At the PBEsol level, the band of the antisymmetric Si-N stretch of N bonded to two C and Si (mixed with the symmetric N-C stretch of CH3 bonded to N; one mode per cell) at the reacting site after the step O-SiMe3* + SiH(NMe2)3 → O-SiH(NMe2)2* + SiMe3(NMe2) (earlier: SiMe3(NMe2) binds at O-H and loses NMe2 as HNMe2) on OH-terminated α-cristobalite SiO₂(101) with 4.9 single Si-OH groups per nm² (supercell cross-section 1.6 nm²) (remark: the product may have lower forms) shows a bond length averaged over the stretching bonds of 1.731 Å. At the r²SCAN+rVV10 level, the band of the antisymmetric W-F stretch of F bonded to W (one mode per cell) at the reacting site after the step WF6 → WF5* + F* on Ru(0001) with hcp-site O at one-quarter-monolayer coverage in a (2×2) arrangement (supercell cross-section 1.0 nm²) (remark: the product may have lower forms) shows a bond length averaged over the stretching bonds of 1.833 Å and an interatomic force constant along the bond axis, from the Cartesian Hessian of 30.1 eV/Å². At the r²SCAN+rVV10 level, the band of the O-H stretch of hydrogen-bonded OH bonded to two Hf (the 3rd highest in wavenumber of 3 such; one mode per cell) at the reacting site after the step O-H* + TaCl5 → O-TaCl4* + HCl on hydroxylated m-HfO₂(-111) with 2.3 terminal and 2.3 bridging OH groups per nm² (supercell cross-section 1.3 nm²) (remark: the product may have lower forms) shows a bond length averaged over the stretching bonds of 1.000 Å, an interatomic force constant along the bond axis, from the Cartesian Hessian of 32.9 eV/Å² and a H···O hydrogen bond distance of 1.71 Å. At the rev-vdW-DF2 level, the band of the O-H stretch of OH bonded to Ga (one mode per cell) at the reacting site before the step O-H* + O-Si(SiCl3)Cl2* → (O)2Si(SiCl3)Cl* + HCl (earlier: Si2Cl6 binds at O-H and loses Cl as HCl; SiCl3 = trichlorosilyl) on amorphous InGaZnO₄ surface carrying 6.9 × 10¹⁴ OH/cm² (supercell cross-section 1.2 nm²) (remark: one small patch, and a learned potential made the glass) shows a bond length averaged over the stretching bonds of 0.974 Å. At the r²SCAN+rVV10 level, the band of the Si-O stretch of O bonded to Hf and Si (one mode per cell) at the reacting site after the step O-H* + Hf(NMe2)4 → O-Hf(NMe2)3* + HNMe2 on β-Si3N4(0001) with 6.0 OH and 6.0 NH per nm² (1.5 nm² cell) (remark: the product may have lower forms) shows a bond length averaged over the stretching bonds of 1.609 Å, an interatomic force constant along the bond axis, from the Cartesian Hessian of 26.7 eV/Å² and a relative contribution of the named vibration to the band of 59 %.